{"compound": "polar o-phase of Hf0.5Zr0.5O2 (Pca2₁)", "system": "(101) film at +3% biaxial strain, one quasi-random Hf16Zr16O64 cell, single domain, axis 1 the long one and 3 along the polarization as counted from fluorite", "method": "DFT-LDA", "remark": "not checked against measurements", "elastic stiffness constant C11 [GPa]": 315, "elastic stiffness constant C22 [GPa]": 394, "elastic stiffness constant C33 [GPa]": 375, "elastic stiffness constant C23 [GPa]": 116, "elastic stiffness constant C13 [GPa]": 89, "elastic stiffness constant C12 [GPa]": 99}
{"compound": "bcc Mo(110) with one adsorbed S atom per cell", "system": "112 Å² surface cell", "method": "r²SCAN", "avg. Mo-S bond length, deposit–substrate [Å]": 2.57}
{"compound": "wurtzite AlN containing 50 at.% scandium relative to total cations", "system": "stress-free, one quasi-random Al24Sc24N48 cell", "method": "r2SCAN+rVV10", "unit-cell parameter a [Å]": 3.385, "c lattice parameter [Å]": 4.816}
{"compound": "gaseous InMe(NH2)", "system": "name: amido(methyl)indium", "method": "ωB97M-V//ωB97X-D3(BJ)", "remark": "a structure keeps a stray imaginary mode", "energy change on structural relaxation of the anion after vertical electron attachment [eV]": -0.38}
{"compound": "halite-structured Al0.75Sc0.25N with a cation-site Mg occupancy of 6.25% and compensating nitrogen vacancies making up 2.08% of the N sublattice", "system": "stress-free, one quasi-random Al33Sc12Mg3N47 cell", "method": "r2SCAN+rVV10", "mean atomic charge of Al from Bader analysis [e]": 2.52, "mean atomic charge of Sc from Bader analysis [e]": 1.89, "mean atomic charge of Mg from Bader analysis [e]": 1.70, "mean atomic charge of N from Bader analysis [e]": -2.36}
{"compound": "bare W(110)", "system": "reaction [C2H5O]* + MoCl5 → Cl* + [C2H5O]MoCl4 at a full inhibitor layer of ethanol (bound by EtOH → C2H5O* + ½ H2; 6.7 per nm²), 1.48 nm² cell", "method": "r2SCAN+rVV10", "remark": "not checked against measurements; a lower path may exist; from a constrained structure, not a true saddle", "saddle-point energy relative to the isolated reactants [eV]": -0.90}
{"compound": "CH3CH(CH3)NCCH3(ads) → CH3CH(CH3)NCCH2(ads) + H(ads) on NiAl(110) with mixed Al/Ni termination", "method": "r2SCAN+rVV10//rev-vdW-DF2", "remark": "not checked against measurements", "reaction energy relative to isolated adsorbed species, without coadsorbate interactions [eV]": 0.20}
{"compound": "ordered PbZr0.5Ti0.5O3", "space_group": "R3m, #160", "system": "C substitutional on O (C_O), on the 9b site with 1 Zr + 1 Ti + 1 Pb neighbours at a mean 2.19 Å", "method": "HSE", "remark": "the host's gap is unsure", "(2-/4+) transition level above the valence band [eV]": 2.33, "(2-/4+) transition level below the conduction band [eV]": 1.60}
{"compound": "adsorbed MoO2Cl2 + adsorbed Si → adsorbed MoO2Cl + adsorbed SiCl on Si-terminated Mo3Si(110)", "method": "optB88-vdW//rev-vdW-DF2", "remark": "this method puts whole depositions too far uphill", "reaction energy relative to isolated adsorbed species, without coadsorbate interactions [eV]": -0.04}
{"compound": "reaction H2* + O* → OH* + H* on Mo/Si-terminated tetragonal MoSi2(110)", "method": "RPBE//rev-vdW-DF2", "barrier height from the separately adsorbed reactants [eV]": 1.04}
{"compound": "gas-phase reaction TaCl4(NH2) → TaCl4 + NH2", "method": "ωB97M-V//PBE0-D3(BJ)", "remark": "not checked against measurements", "bond dissociation enthalpy (BDE) at 298 K [kJ mol⁻¹]": 346.3, "ΔrG (298 K, 1 bar) [kJ mol⁻¹]": 295, "ΔrG (500 K, 1 bar) [kJ mol⁻¹]": 262, "ΔrG (700 K, 1 bar) [kJ mol⁻¹]": 229}
{"compound": "bare (101)-oriented anatase TiO2 substrate", "system": "ordered monolayer of the sulfonic acid C4H10O3S (R-SO3H → RSO3* + H*, R = butyl, H* on a surface anion), 2.58 molecules per nm², 1 per cell", "method": "rev-vdW-DF2", "remark": "this kind of calculation missed its lab check; such tilts were far too large", "off-normal tilt of the molecular chains [deg]": 57}
{"compound": "gaseous MoMe(CO)", "system": "name: carbonyl(methyl)molybdenum", "method": "ωB97M-V without VV10//ωB97X-D3(BJ)", "permanent dipole moment [D]": 1.83}
{"compound": "Si-Si bond hydrolysis (Si cluster model: Si(OH)3-SiH3, assisting ion: F⁻, solvent: water)", "system": "3 further explicit waters, etchant at 1 mol/L, associative path", "method": "DLPNO-CCSD(T)/CBS//B3LYP-D4 plus ωB97M-V/SMD solvation", "remark": "this method missed its lab check", "free energy of activation ΔG_act (25 °C, max. rise from reactants or any prior minimum) [kJ mol⁻¹]": 82.0, "base-10 logarithm of the per-bond Eyring rate in s⁻¹ at 25 °C and an etchant concentration of 1 mol L⁻¹": -1.6}
{"compound": "amorphous-phase InGaZnO4", "system": "O atom (bonded to 1 In, 1 Ga and 1 Zn at 1.82 to 2.17 Å), defect-free, quenched sample 3", "method": "r2SCAN with semicore states", "remark": "such values missed their lab check; a learned potential made the glass", "¹⁷O NMR quadrupolar coupling parameter C_Q [MHz]": 4.55}
{"compound": "Si(100)-(2×1), with one F on each dimer atom", "system": "etch step (*Si)2(*SiF)SiF → the surface without it + SiF2(g) (SiF2 leaving, with its neighbour's F), 1.18 nm² cell", "method": "HSE06-D3(BJ)//r2SCAN+rVV10", "remark": "r2SCAN+rVV10 missed its lab check on barriers; for the first to leave a perfect terrace; the products lie above the transition state; the saddle covers only part of the step", "activation barrier [eV]": 2.04}
{"compound": "amorphous SiO2 with 4.1 OH/nm²", "system": "reaction O-H* + Ru(C6H6)(chd) → O-Ru(C6H6)(chd·H)* (Ru(C6H6)(chd) = (benzene)(1,3-cyclohexadiene)ruthenium) at a full inhibitor layer of bis(dimethylamino)dimethylsilane (bound by SiMe2(NMe2)2 + H* → SiC4H12N* + C2H7N; 2.1 per nm²), less one molecule per cell,, 1.45 nm² cell", "method": "HSE06-D3(BJ)//r2SCAN+rVV10", "remark": "not checked against measurements; from a constrained structure, not a true saddle; one patch of a glass that a learned potential made; the reference layer relaxed to a lower form; the slab has a lower form", "saddle-point energy relative to the isolated reactants [eV]": 1.20, "activation energy from the adsorbed state [eV]": 2.11, "transition-state destabilization by the inhibitor (positive if raised), inhibited minus uninhibited surface at their respective best sites [eV]": 1.53}
{"compound": "diamond-cubic germanium", "system": "Cu in an interstitial position (Cu_i), charge +1", "method": "HSE06 (partly with r2SCAN force constants) + T-matrix", "remark": "not checked against measurements; rough, as an atom is too loosely held to be harmonic; rough, as it relaxed to another structure than r2SCAN's; that move may be an artifact of one k-point", "phonon-scattering resonance frequency f_res [THz]": 1.4}
{"compound": "hydroxylated wurtzite ZnO(0001) carrying 5.6 μ-OH per nm², after 3.7 HF per nm² were adsorbed", "system": "1.08 nm² cell", "method": "rev-vdW-DF2//r2SCAN+rVV10", "remark": "a rebuilt layer, which a real surface needn't reach; the polar slab has an unscreened field", "change in the vacuum level from the unmodified surface, with potentials aligned deep in the slab [eV]": 2.24}
{"compound": "Al7BN8", "space_group": "Cm", "system": "Ge on Al's site, an ordered alloy, on the 4b site with 4 N neighbours at a mean 1.88 Å", "method": "HSE", "remark": "a lower state may be missing; the host's gap may be too narrow; this method missed its lab check", "(1-/1+) transition level above the valence band [eV]": 4.02, "(1-/1+) transition level below the conduction band [eV]": 1.04}
{"compound": "clean Cu(111) single-crystal surface", "system": "ordered monolayer of the alkyne C20H38 (R-C≡CH → RCC* + ½ H2, R = octadecyl), 3.64 molecules per nm², 1 per cell", "method": "rev-vdW-DF2", "remark": "this kind of calculation missed its lab check; such changes were mostly too negative", "ΔΦ [eV]": -1.78}
{"compound": "an O vacancy near the interface of amorphous HfO2 on monolayer WSe2", "system": "2.0 Å into the amorphous HfO2 from interface 1, total charge +1, reaction: H in the O vacancy → the vacancy + H on a nearby anion", "method": "HISS", "remark": "one path at one site in one model; not checked against measurements", "activation energy of the forward reaction [eV]": 2.90, "barrier height for the reverse reaction [eV]": 0.59, "ΔE_rxn [eV]": 2.32}
{"compound": "β-gallium sesquioxide", "system": "P substitutional on Ga (P_Ga), on the 4i site with 4 O neighbours at a mean 1.85 Å, in the growth that favours it most, with chemical potentials relative to the elements of -0.64 eV for P and -0.41 eV for Ga", "method": "r2SCAN with HSE06 band edges", "remark": "not checked against measurements", "formation energy in the +2 charge state with the Fermi level at the valence band maximum [eV]": -5.71, "energy of defect formation with the Fermi level at the gap centre [eV]": -1.51}
{"compound": "HfO2/SiO2/Si(001)", "system": "Si dangling bond (backed by three Si) (charge -1; 0.2 Å into the Si from the Si/SiO2 interface at the channel's upper face; nearest its centre are Si at 0.0 Å, Si at 2.4 Å and Si at 2.4 Å) in a stack", "method": "PBEsol on HSE06 geometries", "remark": "atoms' shifts narrowly missed their lab check; one small model of the interface", "initial-state Si 2p XPS shift produced by the defect at a single atomic site 0.0 Å from its center [eV]": -0.99, "defect-induced ΔEB(Si 2p) (initial state, one atom 2.4 Å from the defect center, lower of 2 distinct values there) [eV]": -0.54, "defect-induced ΔEB(Si 2p) (initial state, averaged over 2 atoms 2.4 Å from the defect center, higher of 2 distinct values there) [eV]": -0.43, "initial-state O 1s XPS shift produced by the defect at a single atomic site 3.4 Å from its center [eV]": -0.45, "initial-state Si 2p XPS shift produced by the defect at a single atomic site 3.7 Å from its center [eV]": -0.37, "initial-state Si 2p XPS shift produced by the defect at a single atomic site 3.8 Å from its center [eV]": -0.37}